Computed values

compound & system & method & remark & result \\
\hline
silver at the Σ5 (001) twist grain boundary in body-centered cubic molybdenum & areal solute density 1/0.99 nm⁻² & r²SCAN & not checked against measurements & E(solute at its as-cleaved free-surface site) − E(solute on a substitutional site in bulk Mo) -2.53 eV \\
Cl at the coincidence-site interface joining Mo(110) to TiN(001) & one impurity atom per 0.84 nm², near-coincidence match of 12:10 surface cells, in-plane rotation 26.2°, misfit accommodated by straining TiN -1.9% and -4.1% & r²SCAN & not checked against measurements; an idealized interface, with no sites tried inside the TiN; the fracture surfaces are metastable & ΔE_seg (free surface) for a solute moving from a bulk Mo substitutional site onto the TiN fracture surface, negative if bound -5.94 eV \\